First-principles data

Co3PtPd [R3m], spins ferromagnetic by AM05 -> density of states within about 0.4 eV of the Fermi level 1.107 states/eV per atom, spin polarisation near the Fermi level -66.42 %, largest spin moment on one atom 1.889 μB
HfReSe3Te [P3m1] by rVV10 -> elastic constant C13 16.57 GPa, elastic constant C33 45.63 GPa, elastic constant C44 14.80 GPa, largest spin moment on one atom 0.815 μB, Poisson's ratio (Hill average) 0.259
magnesium indium selenide (Mg$_{4}$InSe$_{5}$) [I4/mmm] by HSE06 hybrid DFT -> computed band gap 0.00 eV
barium gold phosphide (BaAuP) [P$\bar{6}$m2], +1.5% [0001] uniaxial strain by r2SCAN meta-GGA -> mean transverse strain -0.302 %
Fe$_{4}$Co$_{2}$PdNi intermetallic [P4mm], under 4 GPa by DFT-LDA -> density of states within about 0.2 eV of the Fermi level 1.000 states/eV per atom, spin polarisation near the Fermi level -66.07 %, largest spin moment on one atom 2.737 μB
Cu$_{5}$Al$_{4}$ intermetallic [I4/mmm], -3% [100] uniaxial strain by mBEEF -> density of states within about 0.2 eV of the Fermi level 0.297 states/eV per atom
vanadium nitride (V$_{3}$N) [P$\bar{6}$m2] by MACE-MPA-0 (machine-learned potential) -> formation energy -0.46 eV/atom
CuBaTeO$_{6}$ [P312] by GAM -> formation energy -1.05 eV/atom
elpasolite AlKCs$_{2}$F$_{6}$ by LDA (VWN) -> mean electron effective mass 0.44 m_e
tantalum mononitride [P6$_{3}$mc] by r2SCAN+rVV10 (remark: doubtful) -> mean Fermi velocity 2.456 10⁵ m/s
Be3Hg2Zn3S8 [P3m1] by PET-OMat-S (machine-learned potential) -> formation energy -0.64 eV/atom
lead aluminum sulfide (PbAl$_{2}$S$_{4}$) [I422] by PET-MAD-S 1.6 (machine-learned potential) -> lowest optical phonon at the zone centre (negative if imaginary) -31.01 cm⁻¹